Relaxed structures from a DFT study of Si on Ga's site near the interface of amorphous SiO2 on amorphous InGaZnO4

They can include metastable forms and reference structures, such as a clean host or a free molecule. Learned potentials proposed many of the starting structures, and made any amorphous part.

A periodic cell (Ga19In20O150Si36Zn20, charge +2, net moment 1 μB), relaxed in r2SCAN:
245
Lattice="11 0 0 0 11 0 0 0 26.3236" pbc="T T T"
O 7.507 9.861 0.065
Si 9.173 9.895 0.143
O 6.713 1.842 0.439
O 9.622 0.323 0.646
O 4.623 3.675 0.557
Zn 0.4 5.454 0.568
O 1.491 7.287 0.592
Ga 6.295 0.103 0.736
Zn 8.871 2.025 0.657
O 2.148 2.581 0.705
In 5.322 5.732 0.824
O 9.501 5.914 0.917
O 2.507 10.528 1.037
O 9.652 8.735 1.21
O 6.499 7.461 1.279
Ga 0.303 8.172 1.779
Zn 3.039 3.975 2.012
O 8.981 3.199 2.201
O 1.028 4.611 2.243
In 8.405 7.024 2.224
In 1.972 1.295 2.301
O 3.662 8.394 2.326
Si 2.728 9.666 2.511
O 6.107 10.659 2.501
Zn 5.643 8.712 2.604
O 4.397 5.365 2.668
O 1.179 9.373 2.848
Ga 10.636 3.499 2.892
O 0.203 1.751 3.136
O 10.617 7.075 3.134
O 5.963 2.726 3.218
O 3.301 10.933 3.34
Zn 7.829 2.378 3.482
O 3.089 2.646 3.507
Ga 5.678 4.471 3.756
O 7.24 5.554 3.759
Zn 3.79 7.005 3.789
O 8.135 8.478 3.758
In 5.022 1.023 4.025
Zn 7.481 10.255 4.025
Zn 0.774 5.755 4.09
O 8.564 0.814 4.363
O 5.344 7.974 4.385
O 10.443 4.324 4.581
O 2.49 6.133 4.833
In 9.989 8.165 4.823
In 10.662 0.704 4.869
Zn 6.941 7.325 5.178
Ga 2.665 2.33 5.292
O 6.092 10.763 5.302
O 4.897 4.66 5.429
In 8.518 4.832 5.396
O 1.651 0.87 5.519
O 7.293 3.157 5.598
O 2.861 9.03 5.62
O 10.709 9.821 5.697
O 4.364 1.907 5.915
O 8.699 6.846 5.887
Zn 4.872 9.213 5.968
O 0.29 6.972 6.065
Ga 3.28 5.091 6.269
O 10.035 1.939 6.435
O 1.965 3.698 6.358
Ga 1.994 7.648 6.425
In 7.928 1.282 6.473
Zn 10.974 3.642 6.569
Ga 5.69 3.538 6.752
O 6.285 7.954 7.038
In 2.113 10.497 7.065
O 9.485 4.752 7.349
O 8.331 10.463 7.332
O 3.102 6.493 7.392
Ga 10.09 6.606 7.512
Zn 10.193 9.772 7.622
Ga 4.588 0.984 7.705
O 6.195 1.869 7.708
O 6.646 4.907 7.722
O 4.321 10.179 7.652
O 4.086 3.962 7.879
Ga 7.59 8.896 7.914
O 1.563 8.656 8.103
O 2.833 1.307 8.228
O 9.283 8.118 8.264
O 0.445 0.023 8.361
Zn 10.383 1.607 8.427
Ga 2.449 3.091 8.406
Zn 5.729 6.65 8.416
O 8.514 2.205 8.633
O 0.585 3.254 8.723
Ga 8.012 4.042 8.657
O 0.423 6.116 8.77
In 2.308 7.019 9.341
O 4.371 7.704 9.495
Ga 6.859 1.516 9.604
O 6.924 9.286 9.596
Ga 10.818 4.657 9.714
O 5.106 0.766 9.807
Zn 4.869 4.181 9.785
In 4.807 9.667 9.779
Zn 0.99 9.713 9.891
O 8.976 4.955 9.967
O 6.638 3.361 10.051
O 3.151 3.112 10.216
O 6.33 6.246 10.403
O 3.548 5.614 10.52
O 2.858 10.159 10.735
O 10.297 10.429 10.659
In 3.097 1.177 10.842
In 8.457 9.553 10.94
O 1.401 8.071 11.046
O 7.746 0.837 11.129
Ga 7.97 5.988 11.177
O 0.629 5.042 11.316
Ga 4.785 6.828 11.279
O 9.906 2.708 11.395
Zn 2.486 4.346 11.539
O 9.015 7.423 11.633
Ga 10.515 0.977 11.662
O 1.256 1.545 11.889
In 7.9 2.912 11.862
O 4.783 8.58 12.032
In 0.191 6.952 12.323
O 5.756 2.684 12.516
O 7.603 4.86 12.594
Zn 10.931 3.86 12.718
In 2.7 9.017 12.689
O 7.556 9.467 12.82
O 3.611 1.157 12.954
O 4.529 5.849 13.055
O 9.916 0.1 13.247
Zn 7.883 0.339 13.34
O 2.382 4.314 13.434
O 2.175 7.015 13.42
Si 5.076 1.53 13.495
O 5.922 0.18 13.642
O 10.288 5.544 13.616
Zn 8.536 7.945 13.602
O 10.446 8.469 13.631
Ga 5.753 9.221 13.553
In 5.951 4.472 13.841
O 1.35 10.316 13.79
O 8.234 2.174 13.925
Si 3.067 5.726 13.893
In 1.744 1.547 13.964
Si 10.78 9.976 14.083
O 10.895 2.628 14.187
O 6.622 7.801 14.458
O 4.036 9.285 14.484
O 5.118 2.658 14.682
Si 9.45 2.576 14.948
Si 9.785 5.493 15.152
O 8.673 6.698 15.357
O 9.094 4.072 15.464
O 3.442 5.693 15.471
O 6.385 5.331 15.572
O 10.275 10.118 15.618
Si 7.026 6.774 15.663
O 2.294 1.897 15.847
O 0.037 5.703 16.128
Si 4.022 9.67 16.085
O 9.598 1.589 16.209
O 5.309 10.632 16.255
O 7.832 10.733 16.522
Si 9.418 0.039 16.637
O 2.699 10.43 16.603
O 4.38 3.713 16.994
Si 3.586 5.113 16.986
O 4.264 8.397 17.027
Si 2.472 0.968 17.136
O 6.703 7.386 17.114
Si 6.448 0.186 17.245
O 6.265 1.794 17.352
O 2.087 4.928 17.597
Si 0.575 5.507 17.629
Si 4.93 2.529 17.935
Si 5.269 7.469 17.886
O 3.759 1.415 18.031
O 4.465 6.074 17.962
O 1.205 1.035 18.134
O 9.921 10.77 18.138
O 0.578 6.996 18.27
O 10.576 4.547 18.485
O 6.349 10.553 18.729
Si 10.897 0.728 19.013
O 10.024 2.067 19.295
O 5.675 8.076 19.338
O 5.332 3.107 19.396
O 2.588 8.124 19.622
Si 1.148 7.381 19.717
Si 10.297 3.582 19.756
Si 5.822 9.601 19.912
O 0.301 0.016 20.401
O 3.07 3.932 20.41
O 4.321 9.964 20.417
O 1.353 6.016 20.547
O 0.137 8.377 20.496
O 0.598 3.513 20.698
Si 4.652 3.82 20.66
O 9.077 4.13 20.711
O 5.17 5.343 20.866
Si 3.295 8.823 20.911
Si 1.747 4.551 21.068
O 6.757 9.758 21.216
Si 0.564 9.717 21.314
O 4.013 7.648 21.788
O 2.123 9.559 21.753
O 4.92 2.978 22.018
Si 4.972 6.384 22.08
Si 8.782 3.914 22.284
O 6.474 6.876 22.393
O 7.491 2.991 22.523
O 1.899 4.695 22.667
O 10.734 9.831 22.681
O 6.026 0.775 22.848
Si 6.693 10.3 22.757
O 8.884 7.965 22.921
Si 6.063 2.372 22.977
O 10.098 3.314 23.008
O 8.509 5.332 23.131
O 8.244 10.514 23.216
Si 7.804 6.828 23.256
O 4.344 5.557 23.363
Si 9.402 9.424 23.453
O 5.948 9.262 23.724
Si 2.879 5.05 23.875
O 5.752 2.803 24.52
Si 10.535 3.297 24.565
O 2.268 6.323 24.708
O 0.729 2.239 24.814
O 2.935 3.681 24.768
O 7.467 6.87 24.863
O 9.736 9.369 25.039
O 10.89 4.796 25.135
O 2.959 0.888 25.171
O 2.692 9.068 25.246
Si 2.233 2.359 25.416
O 9.135 3.023 25.372
In 8.671 5.161 25.546
In 6.101 8.413 25.551
Si 2.673 7.499 25.742
Si 3.262 10.462 25.886
Si 5.938 3.137 26.087
O 4.265 7.201 26.079
O 4.856 10.269 26.198
O 6.849 4.499 26.302

A periodic cell (Ga19In20O150Si36Zn20, charge +3), relaxed in r2SCAN:
245
Lattice="11 0 0 0 11 0 0 0 26.3236" pbc="T T T"
O 7.498 9.861 0.07
Si 9.162 9.908 0.153
O 6.708 1.851 0.452
Zn 0.405 5.46 0.55
O 4.624 3.688 0.557
O 1.493 7.297 0.586
Ga 6.289 0.109 0.726
O 9.599 0.331 0.682
Zn 8.86 2.039 0.656
O 2.15 2.594 0.685
In 5.326 5.743 0.806
O 9.502 5.917 0.911
O 2.496 10.524 1.019
O 9.643 8.745 1.223
O 6.491 7.471 1.294
Ga 0.303 8.176 1.766
Zn 3.054 3.968 1.984
O 8.972 3.206 2.215
O 1.029 4.62 2.239
In 8.409 7.053 2.195
In 1.967 1.302 2.269
O 3.66 8.398 2.335
Si 2.72 9.671 2.491
O 6.103 10.666 2.497
Zn 5.632 8.722 2.6
O 4.401 5.374 2.664
O 1.175 9.374 2.846
Ga 10.631 3.513 2.884
O 0.205 1.764 3.124
O 10.617 7.085 3.13
O 5.965 2.733 3.222
O 3.29 10.937 3.323
Zn 7.829 2.388 3.499
O 3.087 2.643 3.491
Ga 5.673 4.476 3.756
O 7.214 5.591 3.805
Zn 3.786 6.986 3.76
O 8.118 8.475 3.766
In 5.01 1.025 3.998
Zn 7.468 10.259 4.021
Zn 0.788 5.756 4.051
O 8.554 0.811 4.392
O 5.322 7.987 4.414
O 10.445 4.336 4.581
In 10.672 0.704 4.836
O 2.482 6.161 4.847
In 9.99 8.176 4.81
Zn 6.942 7.315 5.164
Ga 2.665 2.321 5.276
O 6.046 10.718 5.274
O 4.888 4.653 5.428
In 8.523 4.847 5.412
O 1.656 0.849 5.498
O 7.315 3.162 5.588
O 2.855 9.04 5.628
O 10.686 9.838 5.709
O 4.364 1.895 5.891
O 8.7 6.867 5.894
Zn 4.857 9.213 5.951
O 0.284 7.007 6.067
O 1.976 3.691 6.346
Ga 3.281 5.085 6.274
O 10.1 1.923 6.443
Ga 1.995 7.632 6.417
In 7.985 1.317 6.489
Zn 10.993 3.658 6.548
Ga 5.698 3.544 6.747
O 6.29 7.943 7.029
In 2.079 10.51 7.073
O 9.523 4.773 7.351
O 3.099 6.495 7.39
O 8.275 10.492 7.398
Ga 10.09 6.633 7.507
Zn 10.14 9.812 7.612
O 4.333 10.141 7.611
Ga 4.582 0.96 7.665
O 6.195 1.851 7.658
O 6.677 4.924 7.679
O 4.1 3.96 7.888
Ga 7.578 8.884 7.943
O 1.597 8.687 8.12
O 2.82 1.288 8.163
O 9.291 8.142 8.258
O 0.403 0.016 8.42
Ga 2.475 3.069 8.414
Zn 5.751 6.623 8.431
Zn 10.4 1.646 8.461
O 8.535 2.232 8.565
O 0.609 3.27 8.732
Ga 8.007 4.055 8.667
O 0.439 6.16 8.76
In 2.33 7.018 9.345
Ga 6.836 1.502 9.5
O 4.391 7.659 9.503
O 6.917 9.175 9.643
O 5.077 0.729 9.725
Ga 10.817 4.701 9.663
Zn 4.88 4.16 9.834
In 4.809 9.628 9.793
Zn 0.974 9.689 9.904
O 6.657 3.333 9.981
O 8.986 4.958 9.966
O 3.174 3.075 10.218
O 6.295 6.132 10.436
O 3.493 5.598 10.55
O 2.856 10.15 10.726
O 10.358 10.405 10.779
O 7.715 0.739 10.949
In 3.146 1.159 10.932
O 1.382 8.061 11.035
In 8.434 9.624 10.982
Ga 7.946 5.906 11.235
O 0.563 5.012 11.323
Ga 4.778 6.765 11.327
O 9.821 2.579 11.406
Zn 2.397 4.303 11.504
O 8.958 7.385 11.671
Ga 10.613 0.943 11.812
O 1.299 1.665 11.941
In 7.8 2.732 11.868
O 4.782 8.549 12.027
In 0.169 6.956 12.337
O 5.75 2.554 12.39
Zn 10.648 3.881 12.629
O 7.619 4.712 12.606
In 2.7 8.997 12.711
O 7.599 9.503 12.904
O 3.618 1.119 13.015
O 4.557 5.753 13.059
O 9.903 0.075 13.341
O 2.439 4.202 13.435
O 2.193 6.912 13.354
Si 5.105 1.545 13.525
O 10.254 5.545 13.626
Zn 8.526 7.912 13.612
Ga 5.741 9.212 13.551
O 5.942 0.158 13.661
O 10.422 8.437 13.671
O 1.356 10.246 13.714
Zn 7.913 0.24 13.763
In 5.945 4.285 13.882
Si 3.1 5.657 13.886
In 1.923 2.051 13.979
O 8.219 2.129 14.011
O 10.857 2.696 14.127
Si 10.83 9.939 14.121
O 6.609 7.731 14.362
O 4.053 9.246 14.489
O 5.049 2.584 14.745
Si 9.469 2.587 14.981
Si 9.765 5.496 15.174
O 8.64 6.689 15.364
O 9.084 4.072 15.501
O 6.364 5.297 15.548
O 3.414 5.656 15.468
Si 6.982 6.745 15.62
O 10.344 10.089 15.668
O 2.106 2.041 15.96
O 0.024 5.729 16.13
Si 4.021 9.71 16.072
O 9.713 1.592 16.217
O 5.356 10.606 16.239
O 7.874 10.808 16.41
O 2.707 10.539 16.482
Si 9.479 0.046 16.645
Si 3.566 5.123 17.006
O 6.621 7.436 17.022
Si 2.438 1.015 17.144
O 4.384 3.749 17.055
O 4.187 8.47 17.073
Si 6.487 0.2 17.212
O 6.28 1.798 17.353
O 2.065 4.944 17.606
Si 0.559 5.537 17.638
Si 4.943 2.533 17.939
O 4.428 6.124 17.949
Si 5.227 7.517 17.865
O 3.761 1.425 17.998
O 1.219 0.961 18.201
O 9.886 10.783 18.17
O 0.575 7.028 18.272
O 10.55 4.58 18.483
O 6.444 10.536 18.684
Si 10.877 0.728 19.054
O 10.03 2.091 19.287
O 5.705 8.089 19.307
O 5.347 3.071 19.417
O 2.604 8.163 19.599
Si 1.173 7.406 19.712
Si 10.29 3.607 19.753
Si 5.87 9.614 19.878
O 3.075 3.914 20.397
O 4.364 9.991 20.366
O 0.238 0.032 20.458
O 1.405 6.032 20.521
O 0.169 8.387 20.516
O 0.594 3.545 20.687
Si 4.656 3.812 20.66
O 9.069 4.149 20.712
O 5.162 5.343 20.852
Si 3.327 8.864 20.877
Si 1.763 4.563 21.049
O 6.79 9.773 21.193
Si 0.586 9.728 21.338
O 2.164 9.614 21.722
O 4.04 7.681 21.754
O 4.914 2.991 22.034
Si 4.978 6.402 22.053
Si 8.781 3.928 22.284
O 6.485 6.881 22.371
O 7.488 3.012 22.527
O 1.909 4.708 22.65
O 10.789 9.798 22.729
Si 6.728 10.315 22.734
O 6.051 0.784 22.836
O 8.893 7.971 22.94
Si 6.066 2.38 22.977
O 10.095 3.32 23.003
O 8.513 5.343 23.145
O 8.28 10.525 23.194
O 4.346 5.591 23.348
Si 7.802 6.84 23.254
Si 9.425 9.427 23.462
O 5.981 9.276 23.702
Si 2.888 5.061 23.856
O 5.755 2.799 24.526
Si 10.537 3.301 24.557
O 2.27 6.321 24.709
O 0.733 2.245 24.802
O 2.947 3.689 24.75
O 7.449 6.876 24.862
O 10.891 4.8 25.128
O 9.734 9.386 25.056
O 2.963 0.896 25.161
O 2.692 9.073 25.227
Si 2.239 2.369 25.392
O 9.14 3.028 25.374
In 8.672 5.168 25.528
In 6.095 8.427 25.527
Si 2.673 7.506 25.729
Si 3.259 10.466 25.866
Si 5.94 3.143 26.086
O 4.267 7.218 26.078
O 4.851 10.271 26.193
O 6.855 4.503 26.306

A periodic cell (Ga19In20O150Si36Zn20, net moment 1 μB), relaxed in r2SCAN:
245
Lattice="11 0 0 0 11 0 0 0 26.3236" pbc="T T T"
Si 9.305 10.049 0.124
O 7.618 9.931 0.171
O 6.747 1.871 0.416
O 9.747 0.517 0.471
Zn 0.476 5.679 0.549
O 1.522 7.443 0.509
Zn 8.868 2.139 0.636
O 4.653 3.692 0.556
O 2.165 2.483 0.723
Ga 6.293 0.142 0.755
In 5.383 5.756 0.898
O 9.565 6.011 0.878
O 2.193 10.434 0.853
O 9.988 9.017 1.218
O 6.563 7.542 1.282
Ga 0.803 8.579 1.908
Zn 3.018 3.822 1.977
In 8.699 7.444 1.968
In 1.959 0.963 2.229
O 9.038 3.28 2.176
O 1.079 4.702 2.198
O 6.144 10.701 2.524
O 4.331 5.324 2.673
Zn 5.877 8.736 2.71
Ga 10.715 3.555 2.846
O 2.55 8.248 2.893
O 10.799 7.373 3.076
O 0.377 1.885 3.178
O 5.975 2.728 3.191
O 0.914 10.064 3.27
O 3.144 2.421 3.428
Zn 7.854 2.495 3.455
O 3.436 10.729 3.494
Zn 3.726 6.901 3.713
O 8.028 8.515 3.654
Ga 5.6 4.426 3.787
O 7.053 5.569 3.92
Zn 0.789 5.871 3.945
Si 2.394 9.554 3.868
Zn 7.614 10.371 3.941
In 5.035 1.031 4.019
O 8.637 0.921 4.265
O 5.165 8.08 4.368
O 10.442 4.435 4.515
In 10.712 0.661 4.734
In 9.909 8.187 4.804
O 2.436 6.136 4.923
Zn 6.826 7.234 5.091
Ga 2.633 2.245 5.219
O 6.275 10.845 5.306
O 4.791 4.559 5.442
In 8.495 4.859 5.357
O 2.457 9.084 5.429
O 1.67 0.741 5.527
O 7.303 3.146 5.592
O 10.308 9.906 5.756
O 4.314 1.841 5.909
O 8.63 6.888 5.857
O 0.207 7.019 6.045
Zn 5.167 9.33 5.993
O 1.935 3.609 6.307
Ga 3.214 5.027 6.304
In 7.976 1.258 6.41
O 10.114 1.889 6.378
Zn 10.946 3.647 6.422
Ga 1.923 7.563 6.416
Ga 5.683 3.521 6.749
O 6.278 7.947 7.006
In 2.026 10.546 7.205
O 9.497 4.769 7.306
O 3.108 6.496 7.381
Ga 10.031 6.63 7.474
O 4.221 10.137 7.492
O 6.166 1.845 7.625
Ga 4.55 0.951 7.681
O 6.624 4.931 7.673
Zn 10.035 9.871 7.68
O 8.13 10.586 7.678
O 4.048 3.954 7.911
O 1.611 8.65 8.027
Ga 7.551 8.855 7.982
O 2.8 1.285 8.261
O 9.257 8.134 8.261
Zn 10.398 1.674 8.401
Zn 5.675 6.601 8.399
O 0.359 0.001 8.478
O 8.531 2.246 8.5
Ga 2.447 3.068 8.455
Ga 7.985 4.046 8.623
O 0.409 6.172 8.728
O 0.599 3.277 8.754
In 2.3 7.025 9.338
Ga 6.892 1.446 9.403
O 4.364 7.654 9.49
Ga 10.791 4.716 9.639
O 5.087 0.68 9.662
O 6.861 9.017 9.691
In 4.792 9.611 9.794
O 6.654 3.289 9.933
Zn 4.885 4.136 9.862
O 8.955 4.963 9.925
Zn 0.938 9.713 9.988
O 3.175 3.078 10.26
O 6.237 6.058 10.444
O 3.438 5.611 10.563
O 2.851 10.142 10.735
O 7.676 0.698 10.899
In 3.135 1.154 10.936
O 10.312 10.367 10.855
O 1.369 8.045 11.039
In 8.376 9.639 10.962
Ga 7.909 5.864 11.223
O 0.521 5.012 11.313
Ga 4.743 6.745 11.324
O 9.755 2.559 11.411
Zn 2.352 4.308 11.513
O 8.938 7.328 11.669
Ga 10.559 0.939 11.819
In 7.724 2.679 11.818
O 1.263 1.634 11.933
O 4.754 8.524 12.034
O 5.691 2.536 12.35
In 0.129 6.946 12.318
Zn 10.555 3.879 12.602
O 7.603 4.667 12.595
In 2.681 8.97 12.713
O 7.576 9.489 12.885
O 3.582 1.123 13.027
O 4.544 5.737 13.072
O 9.91 0.095 13.4
O 2.421 4.199 13.45
O 2.172 6.901 13.368
Si 5.079 1.553 13.523
Ga 5.742 9.213 13.533
O 5.905 0.152 13.642
O 10.232 5.541 13.638
Zn 8.503 7.895 13.575
Zn 7.886 0.237 13.732
O 10.401 8.426 13.674
O 1.356 10.206 13.743
In 5.933 4.232 13.888
Si 3.088 5.65 13.885
In 1.885 2.053 13.964
O 8.192 2.129 14.012
O 10.839 2.713 14.126
Si 10.82 9.924 14.127
O 6.591 7.74 14.388
O 4.052 9.233 14.5
O 5.052 2.546 14.772
Si 9.45 2.576 14.964
Si 9.744 5.484 15.177
O 8.625 6.672 15.391
O 9.078 4.056 15.525
O 6.341 5.29 15.541
O 3.391 5.67 15.477
Si 6.966 6.732 15.613
O 10.352 10.057 15.692
O 2.072 2.031 15.95
O 0.01 5.724 16.137
Si 4.026 9.708 16.068
O 9.703 1.578 16.208
O 5.359 10.604 16.258
O 7.878 10.786 16.448
O 2.715 10.534 16.497
Si 9.485 0.035 16.638
Si 3.564 5.13 17.001
O 6.622 7.411 17.036
Si 2.439 1.023 17.123
O 4.377 3.758 17.055
O 4.192 8.476 17.088
Si 6.49 0.198 17.221
O 6.292 1.797 17.372
O 2.066 4.944 17.617
Si 0.559 5.527 17.63
Si 4.943 2.538 17.918
Si 5.229 7.513 17.864
O 3.763 1.433 17.988
O 4.416 6.128 17.961
O 1.24 0.961 18.213
O 9.898 10.789 18.172
O 0.573 7.013 18.283
O 10.564 4.572 18.492
O 6.442 10.543 18.704
Si 10.894 0.73 19.046
O 10.047 2.09 19.302
O 5.71 8.086 19.312
O 5.347 3.088 19.399
O 2.61 8.13 19.608
Si 1.169 7.392 19.72
Si 10.318 3.604 19.764
Si 5.867 9.61 19.884
O 3.104 3.964 20.42
O 4.355 9.979 20.359
O 0.25 0.035 20.456
O 0.17 8.396 20.502
O 1.377 6.035 20.563
O 0.634 3.535 20.685
Si 4.689 3.834 20.653
O 9.104 4.162 20.715
O 5.217 5.358 20.849
Si 3.334 8.843 20.878
Si 1.777 4.57 21.083
O 6.766 9.767 21.212
Si 0.599 9.73 21.329
O 2.173 9.602 21.711
O 4.047 7.668 21.76
O 4.961 3.001 22.013
Si 5 6.397 22.067
Si 8.818 3.961 22.295
O 6.486 6.914 22.398
O 7.535 3.021 22.52
O 1.929 4.704 22.68
O 10.816 9.798 22.721
Si 6.758 10.34 22.748
O 6.079 0.808 22.832
O 8.893 8.004 22.899
Si 6.106 2.405 22.977
O 10.152 3.388 22.998
O 8.522 5.381 23.116
O 8.329 10.576 23.122
O 4.373 5.557 23.335
Si 7.815 6.873 23.268
Si 9.435 9.45 23.438
O 6.076 9.317 23.77
Si 2.919 5.048 23.893
O 5.791 2.843 24.509
Si 10.587 3.37 24.566
O 2.354 6.338 24.716
O 0.76 2.288 24.798
O 2.966 3.687 24.788
O 7.497 6.919 24.872
O 9.721 9.4 25.021
O 3.017 0.908 25.119
O 10.94 4.859 25.143
O 2.833 9.076 25.1
O 9.156 3.103 25.325
Si 2.262 2.345 25.43
In 8.704 5.207 25.559
In 6.123 8.482 25.616
Si 2.737 7.561 25.713
Si 3.194 10.471 25.905
Si 5.961 3.171 26.083
O 4.298 7.258 26.186
O 6.879 4.529 26.299
O 4.818 10.309 26.29

A periodic cell (Ga19In20O150Si36Zn20, net moment 1 μB), relaxed in r2SCAN:
245
Lattice="11 0 0 0 11 0 0 0 26.3236" pbc="T T T"
O 7.534 9.914 0.118
Si 9.208 9.993 0.126
O 6.726 1.856 0.417
O 9.676 0.444 0.503
O 4.63 3.679 0.538
Zn 8.859 2.101 0.628
Zn 0.405 5.642 0.617
O 1.487 7.457 0.551
O 2.178 2.495 0.71
Ga 6.252 0.131 0.751
O 2.202 10.51 0.801
In 5.32 5.755 0.86
O 9.489 6.024 0.906
O 9.795 8.925 1.243
O 6.411 7.57 1.318
Ga 0.542 8.498 1.818
Zn 3.041 3.826 1.979
In 8.452 7.301 2.061
In 2.015 0.973 2.213
O 9.063 3.217 2.185
O 1.078 4.632 2.197
O 6.07 10.641 2.508
Zn 5.326 8.773 2.601
O 4.411 5.273 2.684
O 3.326 8.312 2.748
Ga 10.746 3.452 2.853
O 0.352 1.739 3.133
O 10.869 7.237 3.06
O 1.093 9.722 3.122
O 6.034 2.686 3.172
O 3.134 2.465 3.437
Zn 7.908 2.391 3.467
O 3.413 10.824 3.49
O 8.191 8.479 3.748
Si 2.617 9.428 3.707
Ga 5.715 4.397 3.763
O 7.187 5.548 3.844
Zn 3.933 6.793 3.868
Zn 7.529 10.257 3.889
In 5.067 1.035 4.03
Zn 0.839 5.761 3.971
O 8.641 0.786 4.264
O 10.505 4.312 4.534
O 5.346 8.035 4.458
In 10.71 0.626 4.777
In 10.047 8.135 4.777
O 2.511 6.064 4.894
Zn 6.99 7.26 5.09
Ga 2.658 2.239 5.22
In 8.563 4.801 5.345
O 2.595 8.983 5.284
O 6.282 10.832 5.31
O 4.878 4.553 5.418
O 1.68 0.748 5.517
O 7.345 3.101 5.57
O 10.597 9.811 5.753
O 4.344 1.843 5.902
O 8.744 6.825 5.86
O 0.304 6.911 6.007
Zn 5.231 9.27 6.034
O 1.973 3.592 6.336
Ga 3.292 4.984 6.316
Ga 2.014 7.525 6.343
In 7.964 1.185 6.4
O 10.101 1.831 6.401
Zn 10.98 3.571 6.481
Ga 5.735 3.494 6.738
O 6.367 7.913 7.054
In 2.049 10.504 7.141
O 9.534 4.711 7.313
O 3.211 6.487 7.348
Ga 10.101 6.571 7.441
O 4.247 10.116 7.485
O 6.192 1.806 7.625
Zn 10.148 9.763 7.649
O 8.268 10.489 7.576
Ga 4.562 0.932 7.671
O 6.666 4.895 7.663
O 4.086 3.916 7.893
O 1.654 8.602 7.915
Ga 7.643 8.81 8.014
O 2.812 1.255 8.226
O 9.341 8.062 8.273
Zn 10.385 1.587 8.431
Ga 2.455 3.034 8.428
Zn 5.709 6.589 8.391
O 8.536 2.206 8.529
O 0.412 10.947 8.485
Ga 8.024 4.023 8.621
O 0.598 3.218 8.748
O 0.482 6.104 8.694
In 2.331 7.032 9.291
Ga 6.879 1.47 9.434
O 4.385 7.668 9.489
Ga 10.821 4.68 9.634
O 5.086 0.689 9.67
O 6.914 9.072 9.694
Zn 4.888 4.138 9.838
In 4.825 9.617 9.8
O 6.661 3.306 9.94
O 8.986 4.956 9.921
Zn 0.961 9.755 10.03
O 3.174 3.074 10.234
O 6.272 6.091 10.424
O 3.476 5.607 10.537
O 2.872 10.15 10.754
O 7.67 0.721 10.926
O 10.326 10.418 10.867
In 3.154 1.164 10.951
O 1.381 8.051 10.996
In 8.398 9.682 10.995
Ga 7.937 5.874 11.207
O 0.543 5.018 11.306
Ga 4.768 6.755 11.307
O 9.771 2.582 11.424
Zn 2.376 4.319 11.494
O 8.959 7.34 11.666
In 7.74 2.699 11.833
Ga 10.58 0.973 11.852
O 1.286 1.658 11.95
O 4.781 8.536 12.03
In 0.14 6.963 12.292
O 5.703 2.553 12.357
Zn 10.58 3.902 12.608
O 7.612 4.691 12.591
In 2.702 8.981 12.71
O 7.598 9.503 12.911
O 3.597 1.138 13.041
O 4.557 5.755 13.063
O 2.185 6.917 13.347
O 9.923 0.111 13.418
O 2.438 4.215 13.435
Si 5.095 1.568 13.532
Ga 5.758 9.225 13.535
O 5.92 0.168 13.649
O 10.249 5.563 13.634
Zn 8.517 7.894 13.574
O 10.415 8.437 13.665
O 1.368 10.207 13.743
Zn 7.898 0.25 13.771
In 5.941 4.252 13.884
Si 3.1 5.668 13.873
In 1.91 2.084 13.978
O 8.208 2.147 14.019
O 10.856 2.73 14.129
Si 10.833 9.93 14.131
O 6.593 7.746 14.387
O 4.063 9.251 14.495
O 5.064 2.565 14.779
Si 9.468 2.593 14.967
Si 9.756 5.502 15.172
O 8.632 6.686 15.385
O 9.095 4.074 15.525
O 6.35 5.3 15.544
O 3.392 5.683 15.468
Si 6.972 6.743 15.613
O 10.357 10.059 15.697
O 2.062 2.046 15.968
O 0.017 5.747 16.134
Si 4.031 9.727 16.063
O 9.722 1.59 16.207
O 5.36 10.627 16.256
O 7.881 10.814 16.435
O 2.718 10.55 16.496
Si 9.491 0.048 16.635
Si 3.562 5.146 16.995
O 6.628 7.423 17.036
Si 2.436 1.034 17.135
O 4.37 3.772 17.055
O 4.198 8.492 17.077
Si 6.493 0.219 17.219
O 6.29 1.816 17.38
O 2.064 4.965 17.615
Si 0.557 5.549 17.631
Si 4.938 2.555 17.923
Si 5.231 7.528 17.858
O 3.761 1.446 17.996
O 4.415 6.145 17.953
O 1.242 0.956 18.231
O 9.89 10.803 18.172
O 0.569 7.037 18.279
O 10.556 4.597 18.491
O 6.451 10.555 18.697
Si 10.883 0.742 19.052
O 10.042 2.11 19.292
O 5.703 8.104 19.308
O 5.338 3.111 19.403
O 2.6 8.174 19.596
Si 1.172 7.415 19.713
Si 10.301 3.625 19.76
Si 5.867 9.627 19.878
O 3.081 3.935 20.438
O 4.356 10.009 20.353
O 0.21 0.046 20.47
O 1.405 6.05 20.536
O 0.167 8.401 20.511
O 0.609 3.56 20.689
Si 4.668 3.843 20.66
O 9.087 4.175 20.717
O 5.16 5.379 20.852
Si 3.322 8.883 20.87
Si 1.764 4.584 21.081
O 6.77 9.778 21.204
Si 0.578 9.742 21.337
O 2.159 9.642 21.703
O 4.028 7.706 21.753
O 4.963 3.018 22.02
Si 4.961 6.424 22.067
Si 8.804 3.967 22.298
O 6.459 6.91 22.392
O 7.537 3.007 22.517
O 1.89 4.74 22.677
O 10.795 9.785 22.733
Si 6.741 10.337 22.745
O 6.068 0.808 22.828
O 8.867 7.991 22.905
Si 6.103 2.404 22.977
O 10.141 3.412 23.01
O 8.486 5.377 23.129
O 8.308 10.56 23.147
O 4.323 5.607 23.344
Si 7.779 6.87 23.275
Si 9.415 9.432 23.45
O 6.034 9.307 23.742
Si 2.869 5.093 23.896
O 5.791 2.845 24.508
Si 10.563 3.379 24.58
O 2.274 6.372 24.719
O 0.745 2.307 24.807
O 2.936 3.731 24.784
O 7.448 6.918 24.878
O 9.695 9.36 25.037
O 3.02 0.947 25.055
O 2.778 9.097 25.086
O 10.897 4.867 25.179
O 9.133 3.091 25.332
Si 2.258 2.37 25.417
In 8.674 5.207 25.566
In 6.057 8.479 25.594
Si 2.679 7.59 25.714
Si 3.174 10.511 25.852
Si 5.951 3.162 26.084
O 4.241 7.257 26.144
O 4.79 10.315 26.246
O 6.857 4.525 26.316
